DFT results

ordered GaSe0.5S0.5 (P3m1, #156), uniaxial strain ε = +1% along [11-20] | PBE+D3(BJ) | me* 0.17 m_e
PbZnS2 (P3m1) | mBJ | harmonic mean of the directional hole effective masses 0.696 m_e
BaReO3 (P63mc, #186), -2% (0001) biaxial strain | PBEsol | perpendicular strain ε⊥ along the (0001) normal 0.161 %
SnMoO5 (Amm2, #38), under 10 GPa | MACE-MPA-0 (machine-learned potential) | cell volume per atom 13.7 A^3/atom
Sc3BN4 (Pm), at 3 GPa | r2SCAN | me* 0.86 m_e
cubic perovskite rubidium lead triiodide | GW (G0W0 from PBE) | calculated direct band gap 2.104 eV
SrSc2SnO6 (R32, #155), under 12 GPa | r2SCANh | calculated direct band gap 2.616 eV
cadmium(II) chloride, sheet | revPBE+D3(BJ) | ionization potential 7.96 eV
PbCd3S4 (R3m, #160) | PBEsol | calculated electronic band gap 1.28 eV
ordered Sn0.5Ge0.5Se2 (Cmmm, #65) | MACE-MPA-0 (machine-learned potential) | min. optical phonon freq. at Γ (imag. as negative) -57.98 cm⁻¹
Hf2ZrGeS8 (R3m, #160) | MACE-MPA-0 (machine-learned potential) | cell volume per atom 19.3 A^3/atom
PtMoSe4 (P2/m) | r2SCAN+rVV10 | density of states within about 0.2 eV of the Fermi energy 0.561 states/eV per atom
ZrNb7 (P2/m) | optB88-vdW | density of states within about 0.2 eV of the Fermi energy 1.567 states/eV per atom
3R-MoSSe, -1% (0001) biaxial strain | PBE+D3(BJ) | min. optical phonon freq. at Γ (imag. as negative) 207.3 cm⁻¹
Cd2HgS2Se (P3m1) | HSE03 | calculated direct band gap 0.775 eV
ordered InP0.5Sb0.5 (P3m1, #156) | PBE | GH 22.13 GPa | Young's modulus (Voigt–Reuss–Hill average) 56.97 GPa | C11 74.80 GPa | C12 32.83 GPa | C13 23.32 GPa | C33 93.23 GPa